Calculated properties

At the r2SCAN+U level, Mn2TeO6 (space group P21212) shows a ρ of 5.64 g cm⁻³ and an energy above the lowest-energy combination of other phases of 20 meV per atom. In experiments on Mn2TeO6 (trirutile, P42/mnm), the density is 5.69 g/cm³ (powder, 293 K, pycnometry). According to DFT (r2SCAN), GdScTiB6 (space group P6mm) has a ρ of 5.68 g cm⁻³, a cohesive energy Ec of 6.37 eV/atom and an electronic density of states at the Fermi level N(EF) of 0.28 per eV per atom. According to r2SCAN+U, KAgNi2F6 (space group Pmn21) has a ρ of 5.01 g cm⁻³ and an energy above the lowest-energy combination of other phases of 9 meV per atom. According to DFT (PBE), Mg5Be2B12 (space group P6/mmm) has a ρ of 2.52 g cm⁻³, an energy above the lowest-energy combination of other phases of 5 meV per atom, a cohesive energy Ec of 4.85 eV/atom and an electronic density of states at the Fermi level N(EF) of 0.17 per eV per atom. At the DFT (r2SCAN) level, Ba2YCu2CoO7 (space group Pmmm) shows a ρ of 6.33 g cm⁻³, an energy above the lowest-energy combination of other phases of 29 meV per atom, a cohesive energy Ec of 5.27 eV/atom and an electronic density of states at the Fermi level N(EF) of 0.17 per eV per atom. According to DFT (r2SCAN), K2FeGeTe4 (space group C2) has a ρ of 4.07 g cm⁻³ and a cohesive energy Ec of 2.99 eV/atom. At the DFT (r2SCAN) level, InCl3 (space group R-3c) (no spin) shows a ρ of 3.71 g cm⁻³ and a cohesive energy Ec of 2.90 eV/atom. Experimentally, InCl3 (C2/m) has a density of 3.46 g/cm³ (298 K) and a cohesive energy of 2.92 eV per atom (heats of formation). According to DFT (r2SCAN), HfMnSb (space group Pnma) has a ρ of 10.30 g cm⁻³, an energy above the lowest-energy combination of other phases of 44 meV per atom, a cohesive energy Ec of 4.42 eV/atom and an electronic density of states at the Fermi level N(EF) of 0.65 per eV per atom. According to DFT (r2SCAN), Tl2AgGaF6 (space group R3) has a ρ of 6.99 g cm⁻³, an energy above the lowest-energy combination of other phases of 49 meV per atom and a cohesive energy Ec of 3.70 eV/atom. At the DFT (r2SCAN) level, K2ZrSi3O9 (space group P63/m) shows a ρ of 3.10 g cm⁻³, an energy above the lowest-energy combination of other phases of -9 meV per atom and a cohesive energy Ec of 6.19 eV/atom. In experiments on it, the density is 3.15 g/cm³ (wadeite). At the DFT (r2SCAN) level, Rb2KIrO6 (space group C2/m) shows a ρ of 4.79 g cm⁻³ and a cohesive energy Ec of 3.76 eV/atom. At the DFT (r2SCAN) level, LiSrVO4 (space group I-4) shows a ρ of 3.63 g cm⁻³, an energy above the lowest-energy combination of other phases of 37 meV per atom and a cohesive energy Ec of 5.64 eV/atom. According to r2SCAN+U, CsFeGeO4 (space group P63) has a ρ of 4.25 g cm⁻³. At the DFT (r2SCAN) level, CaCu3Pt4O12 (space group Im-3) shows a ρ of 9.46 g cm⁻³. At the r2SCAN+U level, Mn3OF5 (space group C2/m) shows a ρ of 4.07 g cm⁻³ and an energy above the lowest-energy combination of other phases of 21 meV per atom. At the DFT (r2SCAN) level, Ba(SCN)2 (space group C2/c) shows a ρ of 2.75 g cm⁻³, an energy above the lowest-energy combination of other phases of 135 meV per atom and a cohesive energy Ec of 5.27 eV/atom. According to DFT (PBE), CaHo5IO12 (space group P1) has a ρ of 7.45 g cm⁻³ and an energy above the lowest-energy combination of other phases of -54 meV per atom. At the DFT (r2SCAN) level, AgCo2SeCl3 (space group P-4m2) shows a ρ of 4.20 g cm⁻³, an energy above the lowest-energy combination of other phases of 79 meV per atom, a cohesive energy Ec of 3.33 eV/atom and an electronic density of states at the Fermi level N(EF) of 0.22 per eV per atom. According to DFT (r2SCAN), Fe3Si2Te6 (space group P-31c) has a ρ of 5.67 g cm⁻³, an energy above the lowest-energy combination of other phases of 113 meV per atom and a cohesive energy Ec of 3.37 eV/atom. According to r2SCAN+U, LiMnPd2O6 (space group C2/m) has a ρ of 5.33 g cm⁻³ and an energy above the lowest-energy combination of other phases of 76 meV per atom. At the DFT (r2SCAN) level, CsHgInF6 (space group Pmmm) shows a ρ of 4.86 g cm⁻³, an energy above the lowest-energy combination of other phases of 55 meV per atom and a cohesive energy Ec of 3.43 eV/atom. At the DFT (PBE) level, Mo5PtB2 (space group I4/mcm) shows a ρ of 10.84 g cm⁻³, an energy above the lowest-energy combination of other phases of 85 meV per atom, a cohesive energy Ec of 6.45 eV/atom and an electronic density of states at the Fermi level N(EF) of 0.54 per eV per atom. According to DFT (r2SCAN), KLi2LaBi2 (space group P-3m1) has a ρ of 5.49 g cm⁻³ and a cohesive energy Ec of 2.94 eV/atom. At the r2SCAN+rVV10 level, Ba2ThP2S (space group P-3m1) shows a ρ of 5.44 g cm⁻³, an energy above the lowest-energy combination of other phases of 9 meV per atom and a cohesive energy Ec of 5.36 eV/atom.